Computed values

- DyCuSi (P63/mmc, No. 194): HSE06 net spin moment 1.7 μB per atom